DFT results

compound  symmetry  system  method  remark  result  measured
Na$_{2}$LiS$_{3}$  Amm2, #38  +2% isotropic strain within the (001) plane  PBEsol  -  m$_{h}$* (harmonic average over directions) 0.884 m_0; energy relative to the unstrained structure 2.790 meV per atom; mean in-plane stress σ$_{∥}$ (positive = tensile) 1.228 GPa  -
Ga$_{3}$AlN$_{4}$  Pm, #6  -2.25% isotropic strain within the (001) plane  PBE  -  m$_{h}$* (harmonic average over directions) 0.562 m_0; energy relative to the unstrained structure 14.10 meV per atom; mean in-plane stress σ$_{∥}$ (positive = tensile) -8.851 GPa  -
PbMgSe2  P3m1  -  rev-vdW-DF2  -  m$_{h}$* (harmonic average over directions) 0.821 m_0  -
GeSi$_{4}$C$_{5}$  I$\bar{4}$, #82  uniaxial strain ε = -1% along [110]  LDA  -  m$_{h}$* (harmonic average over directions) 0.516 m_0; energy relative to the unstrained structure 1.332 meV per atom; σ$_{uniaxial}$ (tensile > 0) -4.116 GPa  -
SnSiO4  C2  -1.5% biaxial strain in the (100) plane  PBE  -  m$_{h}$* (harmonic average over directions) 2.144 m_0; energy relative to the unstrained structure 1.755 meV per atom; mean in-plane stress σ$_{∥}$ (positive = tensile) -0.784 GPa  -
Ba$_{2}$OBr$_{2}$  Cmmm, #65  -  r2SCAN  doubtful  m$_{h}$* (harmonic average over directions) 2.181 m_0  -
B12GeC2  Cm  +1.2% uniaxial strain along [001]  PBEsol  doubtful  m$_{h}$* (harmonic average over directions) 0.678 m_0  -
MgSn$_{5}$O$_{6}$  P4mm, #99  -  rev-vdW-DF2  -  m$_{h}$* (harmonic average over directions) 1.324 m_0  -
NbNO  I41md  at 16 GPa  PBE  doubtful  m$_{h}$* (harmonic average over directions) 0.459 m_0  -
TiZrSi$_{2}$O$_{8}$  I$\bar{4}$m2, #119  -  PBE  -  m$_{h}$* (harmonic average over directions) 2.266 m_0  -
h-boron nitride  -  uniaxial strain ε = -3% along [11$\bar{2}$0]  GFN1-xTB (tight binding)  doubtful  m$_{h}$* (harmonic average over directions) 1.230 m_0  -
Mg$_{3}$Zn$_{5}$Te$_{8}$  Pmm2, #25  Pmm2 site ordering, fraction of unlike pairs = 54%  PBEsol  -  m$_{h}$* (harmonic average over directions) 0.254 m_0  -
Al$_{5}$PAs$_{4}$  R3m, #160  -  r²SCAN+D3(BJ)  -  m$_{h}$* (harmonic average over directions) 0.307 m_0  -
PbAl2ZrO6  R32  -  LDA  -  m$_{h}$* (harmonic average over directions) 1.143 m_0  -
Ge$_{3}$Si$_{3}$N$_{8}$  R3, #146  uniaxial strain ε = +1.5% along [0001]  BLYP  doubtful  m$_{h}$* (harmonic average over directions) 1.401 m_0  -
pyrite FeS2  Pa-3  -  PBEsol  doubtful: the gap is so narrow that the bands may be inverted  m$_{h}$* (harmonic average over directions) 1.677 m_0  -
HfZrTi2O8  Cm  +3.38% shear strain between [010] and [100]  GLLB-SC  doubtful  m$_{h}$* (harmonic average over directions) 6.164 m_0  -
KBeSb  P6$_{3}$/mmc, #194  -  LAK  -  m$_{h}$* (harmonic average over directions) 0.290 m_0  -
TiO$_{2}$ (titanium(IV) oxide)  P4$_{2}$/mnm, #136  using the SnO$_{2}$ cell parameters  mBJ  -  m$_{h}$* (harmonic average over directions) 2.814 m_0  unstrained TiO2 (anatase, I41/amd): hole mass 0.8 m_e
γ-CuI  F-43m  -2.25% biaxial strain in the (111) plane  LDA  -  m$_{h}$* (harmonic average over directions) 0.370 m_0  unstrained CuI (γ, F-43m): hole mass 1.4 m_e
Sn5S3Se2  Imm2  -  PBE  doubtful: the k-points may have missed a band edge, or a crossing of bands  m$_{h}$* (harmonic average over directions) 0.189 m_0  -
MgCd$_{2}$Zn$_{2}$Te$_{5}$  Imm2, #44  under biaxial strain of +2% in the (001) plane, other dimensions fixed  PBEsol  -  m$_{h}$* (harmonic average over directions) 0.197 m_0; energy relative to the unstrained structure 6.495 meV per atom; mean in-plane stress σ$_{∥}$ (positive = tensile) 1.704 GPa  -
Sb4Se3Te3  -  sheet, -1.5% biaxial strain in its plane  LDA  -  m$_{h}$* (harmonic average over directions) 0.203 m_0  -
Y$_{3}$Sc$_{2}$InN$_{6}$  P2/m, #10  -  PBEsol  -  m$_{h}$* (harmonic average over directions) 0.453 m_0; Hill-averaged shear modulus G$_{H}$ 117.9 GPa; VRH Young's modulus 290.9 GPa; Poisson's ratio from the Hill-averaged bulk and shear moduli 0.234; longitudinal acoustic velocity (polycrystalline average) 7.575 km/s  -